At the RPBE ΔSCF on r²SCAN+rVV10 geometries level, a W atom (in C4O4W; bonded to 4 C, and to 3 Co of the surface) of the adsorbed product of the step W(CO)5* → W(CO)4* + CO* (earlier: W(CO)6 dissociates at its bond to CO) on bare (0001)-oriented cobalt surface (adsorbate coverage of 1.19 per nm²) (remark: its lab check passed, but had no case like this; its calibration, in a metal, may not carry over; the product may have lower forms; less sure for a transition metal in a compound) shows a core-level W 4f7/2 binding energy (from the Fermi level, calibrated to one measured line) of 30.82 eV.
At the DFT (r2SCAN) level, GaP (F-43m) with C on 3.12% of the P sites (7.7×10²⁰ cm⁻³) (periodic array of neutral dopants, at the undoped r2SCAN lattice, no spin-orbit coupling) (remark: not checked against measurements) shows a Fermi level below the valence band edge (undoped host with as many holes in rigid bands) of 0.216 eV and a density of states at the Fermi level (undoped host with as many holes in rigid bands) of 5.5e+21 per eV per cm³.